First-principles data

- trigonal InYO3 (P3m1): MACE-MPA-0+D3(BJ) (machine-learned potential) lowest optical phonon at the zone centre (negative if imaginary) 111.0 cm⁻¹
- tetragonal Mn2NiCd (P4/mmm): PET-OMat-S (machine-learned potential) lowest optical phonon at the zone centre (negative if imaginary) 100.8 cm⁻¹
- AlScInN3 (P3m1): GGA-PBE lowest optical phonon at the zone centre (negative if imaginary) 125.9 cm⁻¹, mean electronic relative permittivity 8.337, long-wavelength refractive index (mean over directions) 2.887, birefringence (extraordinary less ordinary index) 0.009
- rock-salt ScS (Fm-3m), +2% biaxial strain in the (001) plane: MACE-MPA-0 (machine-learned potential) lowest optical phonon at the zone centre (negative if imaginary) 234.8 cm⁻¹
- monoclinic hafnia (P21/c): GGA-PBE lowest optical phonon at the zone centre (negative if imaginary) 107.2 cm⁻¹
- trigonal GaAlN2 (P3m1): GGA-PBEsol lowest optical phonon at the zone centre (negative if imaginary) 181.3 cm⁻¹
- tetragonal MgZnO2 (P4/mmm), biaxially strained by -3% in the (001) plane: PET-OMat-S+D3(BJ) (machine-learned potential) lowest optical phonon at the zone centre (negative if imaginary) 175.3 cm⁻¹
- TiWCN (R3m): SevenNet-l3i5 (machine-learned potential) lowest optical phonon at the zone centre (negative if imaginary) 106.0 cm⁻¹
- tetragonal BiCoO2S (P4mm): MACE-MPA-0 (machine-learned potential) lowest optical phonon at the zone centre (negative if imaginary) 89.15 cm⁻¹
- trigonal SiNbN2 (P3m1): MACE-MPA-0 (machine-learned potential) lowest optical phonon at the zone centre (negative if imaginary) 163.6 cm⁻¹
- CaCdCl4, sheet, +3% uniaxial strain in its plane, at right angles to a shortest lattice vector: GGA-PBE lowest optical phonon at the zone centre (negative if imaginary) 54.96 cm⁻¹
- tetragonal tantalum digermanide (I4/mmm), [100] axis strained uniaxially by +1%: rev-vdW-DF2 lowest optical phonon at the zone centre (negative if imaginary) 146.7 cm⁻¹
- wurtzite aluminium phosphide: r2SCAN+D3(BJ)-ATM lowest optical phonon at the zone centre (negative if imaginary) 110.2 cm⁻¹, mean electronic relative permittivity 7.373; vs measured: AlP (sphalerite, F-43m): electronic permittivity = 7.5 (derived from refractive index measurements)
- tetragonal B2PN (P-4m2), biaxially strained by -0.8% in the (001) plane: GGA-PBEsol lowest optical phonon at the zone centre (negative if imaginary) 402.1 cm⁻¹
- tetragonal BaHfO2S (P4/mmm): SevenNet-0 (machine-learned potential) lowest optical phonon at the zone centre (negative if imaginary) -77.11 cm⁻¹
- trigonal zirconium(IV) sulfide (P-3m1), biaxially strained by -1% in the (0001) plane: PBE+D3(BJ) lowest optical phonon at the zone centre (negative if imaginary) 158.0 cm⁻¹, mean electronic relative permittivity 10.54; vs measured: unstrained ZrS2 (CdI2 type, P-3m1): electronic permittivity = 9.23 (in the basal plane, 298 K, infrared reflectance)
- rhombohedral indium(III) fluoride (R-3c), under an applied pressure of 15 GPa: PET-MAD-S 1.6 (machine-learned potential) lowest optical phonon at the zone centre (negative if imaginary) 21.85 cm⁻¹
- Al4SbP3 (P-43m), +2% uniaxial strain along [001]: GGA-PBE lowest optical phonon at the zone centre (negative if imaginary) 101.7 cm⁻¹
- AlGa3P4 (P-43m), -2.4% biaxial strain in the (001) plane: GGA-PBEsol lowest optical phonon at the zone centre (negative if imaginary) 90.62 cm⁻¹
- hexagonal Li6PBi (P-6m2), biaxially strained by +0.75% in the (0001) plane: PET-OMAD-S (machine-learned potential) lowest optical phonon at the zone centre (negative if imaginary) 75.85 cm⁻¹
- orthorhombic RuW2NbO8 (Cmmm): MACE-MPA-0 (machine-learned potential) (remark: doubtful: it relaxed to a cell whose proportions differ from the given one's by over 8%) lowest optical phonon at the zone centre (negative if imaginary) 94.18 cm⁻¹
- rhombohedral Zn2SeTe (R3m): SevenNet-l3i5 (machine-learned potential) lowest optical phonon at the zone centre (negative if imaginary) 45.71 cm⁻¹
- ZrTiC2 (Pmmn): PET-OMat-S (machine-learned potential) lowest optical phonon at the zone centre (negative if imaginary) 186.1 cm⁻¹
- rhombohedral LaAgO2 (R-3m), [0001] axis strained uniaxially by -1%: LDA lowest optical phonon at the zone centre (negative if imaginary) 87.07 cm⁻¹
- trigonal Au3Bi2 (P-3m1): SevenNet-0 (machine-learned potential) lowest optical phonon at the zone centre (negative if imaginary) 33.54 cm⁻¹
- tetragonal ScInN2 (P4/mmm), ε = +3.6% along [110], all other strain components zero: PET-OMat-S (machine-learned potential) lowest optical phonon at the zone centre (negative if imaginary) -86.43 cm⁻¹
- monoclinic HfTi2VO8 (Pm): PET-OMat-S+D3(BJ) (machine-learned potential) lowest optical phonon at the zone centre (negative if imaginary) -133.7 cm⁻¹
- tetragonal Pb2SSe (P4/mmm), [001] axis strained uniaxially by +1%: MACE-MPA-0 (machine-learned potential) lowest optical phonon at the zone centre (negative if imaginary) -54.83 cm⁻¹
- cubic GaY3N4 (P-43m): revPBE lowest optical phonon at the zone centre (negative if imaginary) 143.8 cm⁻¹
- trigonal AuScSe2 (P3m1), biaxially strained by +2.4% in the (11-20) plane: PET-OMAD-S (machine-learned potential) lowest optical phonon at the zone centre (negative if imaginary) 60.50 cm⁻¹
- cubic Ba3NP (Pm-3m), lattice fixed to that of Sr3NP: MACE-MPA-0 (machine-learned potential) lowest optical phonon at the zone centre (negative if imaginary) -96.25 cm⁻¹
- hexagonal antimony (P63/mmc): GGA-PBEsol lowest optical phonon at the zone centre (negative if imaginary) 47.16 cm⁻¹